Simulation summary

a-Si3N4 with an areal density of 4.3 per nm² for NH2 and 4.3 per nm² for NH, reaction N-[C6H12BO2]* + MoCl5 → N-MoCl4* + [C6H12BO2]Cl at a full inhibitor layer of pinacolborane (bound by HBpin + H* → BC6H12O2* + H2; 1.7 per nm²), less one molecule per cell,, 1.16 nm² cell; r²SCAN+rVV10 (remark: one patch of a glass that a learned potential made; the slab has a lower form); reacting B-Cl distance at the transition state 1.89 Å; reacting Mo-N distance at the transition state 2.10 Å; reacting B-N distance at the transition state 2.25 Å; reacting Mo-Cl distance at the transition state 2.52 Å
SiH3Cl* dissociation to SiH3* + Cl* over the hexagonal MoSi2(10-11) surface with Si termination; harmonic transition-state theory on rev-vdW-DF2 (remark: this method missed its lab check on barriers; the saddle is mainly another motion than the bond's breaking; further bonds break past the saddle); log10 of the forward rate constant in s⁻¹ (200 °C) 9.6; log10 of the forward rate constant in s⁻¹ (300 °C) 10.0; log10 of the forward rate constant in s⁻¹ (400 °C) 10.2; log10 of the backward rate constant in s⁻¹ (300 °C, per site at unit coverages) 2.5; log10 of the reaction probability per collision from the gas (300 °C) -2.2
Heusler YPd2Sn, r2SCAN structure; GGA-PBEsol (remark: the lattice has imaginary phonons at 295 K in one or more functionals); product ρλ of resistivity and mean free path (constant mean free path) 14.1 ×10⁻¹⁶ Ω m²
isolated neutral Al–Ag atom pair, lowest electronic state found, relative to the separate atoms; scalar-relativistic Hartree-Fock (remark: not checked against measurements); interaction energy (0.2 Å apart) 10970.0 eV; interaction energy (0.25 Å apart) 6734.3 eV; interaction energy (0.3 Å apart) 4442.0 eV; interaction energy (0.35 Å apart) 3102.2 eV; interaction energy (0.4 Å apart) 2208.6 eV; interaction energy (0.45 Å apart) 1584.6 eV